DFT results

compound & space group & theory & remark & ΔH_mix relative to Ga₆P₂As₃Sb (Pmm2) and Ga₆N₂As₃Sb (Pmm2) [meV per atom] \\
\hline
As3 Ga6 N1 P1 Sb1 & Pm & r2SCAN+SOC & doubtful: it includes the strain energy of another functional's geometry & 14.11 \\